DFT results

RPBE//r2SCAN+rVV10 predicts that the reaction GeCl4(g) + H* → GeCl3* + HCl(g) (exchange with a surface group; the two bonds swap partners) at a surface Ge atom on H-covered Ge(111) (1.25 nm² cell) (remark: not checked against measurements) has a reaction energy (from the separated reactants to the separated products) of 0.07 eV.
HSE06 on r2SCAN geometries predicts that an O atom (bonded to 3 Ga; 3.63 Å from the defect) at interstitial H (charge +1; as a hydroxyl; nearest metals Ga at 2.4 Å, Ga at 2.5 Å, Ga at 2.7 Å, Ga at 3.0 Å and Ga at 3.5 Å) in amorphous Ga2O3 (remark: such values missed their lab check; a learned potential made the glass; includes a lasting rearrangement of the glass) has a quadrupole coupling C_Q of ¹⁷O of 5.52 MHz.
optB88-vdW//rev-vdW-DF2 predicts that SiHI2(ads) on TaSi2(10-12) (Si-term., 7.9 CH3/nm² preadsorbed) (supercell area of 1.53 nm²) (remark: the same calculation in rev-vdW-DF2 missed its lab check on clean surfaces; the surface itself rearranges; an adsorbed state may be short-lived; the layer has a lower arrangement that the search missed) has a change in adsorption energy from the clean surface (positive if weaker) of 0.46 eV.
rev-vdW-DF2 gives Ta(CO)3* dissociation into Ta(CO)2* + CO* on the nitrogen-terminated (10-11) surface of ε-TaN a Ta-C distance in the transition state (breaking bond) of 2.97 Å, a magnitude of the transition state's imaginary frequency (rigid slab) of 69 cm-1, a net Bader charge on the adsorbate in the transition state of -1.57 e and a zero-point correction to the forward barrier of -0.03 eV.